First-principles data

formula; case; theory; remark; ⁷¹Ga C_Q [MHz]
a-InGaZnO4; "Ga atom (bonded to 4 O and 1 H; to 4 O without the defect; 1.68 Å from the defect) at an O vacancy holding two H (charge 0; as two H on metals; the missing O was bonded to 2 Ga and 1 Zn; nearest metals Ga at 1.9 Å, Zn at 2.1 Å, Ga at 2.5 Å, Ga at 3.1 Å and Zn at 3.4 Å)"; LAK on r2SCAN geometries; "such values missed their lab check; a learned potential made the glass"; 15.2